First-principles data

We ran r²SCAN on CaAgZnGa2 (I-4m2) and found that its colour CIELAB (L*) is 79, its colour CIELAB (a*) is 6, its colour CIELAB (b*) is 3 and its colour CIELAB (C*) is 7.
When Mg2WB6 (P6/mmm) is calculated with r²SCAN, the colour CIELAB (L*) is 65, the colour CIELAB (a*) is -5, the colour CIELAB (b*) is -7 and the colour CIELAB (C*) is 9.
When Ca2Cu2Si3 (Cmcm) is calculated with r²SCAN, the colour CIELAB (L*) is 70, the colour CIELAB (a*) is -1, the colour CIELAB (b*) is -7 and the colour CIELAB (C*) is 7.
We ran r²SCAN on ZrFeCoSn (F-43m) and found that its colour CIELAB (L*) is 72, its colour CIELAB (a*) is 1, its colour CIELAB (b*) is -5 and its colour CIELAB (C*) is 5.
When Mg4Au (I4/m) is calculated with r²SCAN, the colour CIELAB (L*) is 93, the colour CIELAB (a*) is -1, the colour CIELAB (b*) is -1 and the colour CIELAB (C*) is 2.
When MgAgIn (P-6m2) is calculated with r²SCAN, the colour CIELAB (L*) is 91, the colour CIELAB (a*) is 1, the colour CIELAB (b*) is -2 and the colour CIELAB (C*) is 2.
When GeTeSe (C2/m) is calculated with r2SCAN+rVV10, the colour CIELAB (L*) is 63, the colour CIELAB (a*) is -1, the colour CIELAB (b*) is -2 and the colour CIELAB (C*) is 2.
When Sc5Ru2 (C2/c) is calculated with r²SCAN, the colour CIELAB (L*) is 77, the colour CIELAB (a*) is -1, the colour CIELAB (b*) is -1 and the colour CIELAB (C*) is 1.
When BaAg5Ga7 (Imm2) is calculated with r²SCAN, the colour CIELAB (L*) is 86, the colour CIELAB (a*) is 0.00, the colour CIELAB (b*) is 0.00 and the colour CIELAB (C*) is 0.00.
When BaSc4Zn5 (P4/mmm) is calculated with r²SCAN, the colour CIELAB (L*) is 76, the colour CIELAB (a*) is 1, the colour CIELAB (b*) is -1 and the colour CIELAB (C*) is 1.
When MgHf2ZrN4 (Imma) is calculated with r²SCAN, the colour CIELAB (L*) is 77, the colour CIELAB (a*) is 0.00, the colour CIELAB (b*) is 73 and the colour CIELAB (C*) is 73.
When Pd6Ag5Te (Immm) is calculated with r²SCAN, the colour CIELAB (L*) is 80, the colour CIELAB (a*) is 1, the colour CIELAB (b*) is 6 and the colour CIELAB (C*) is 6.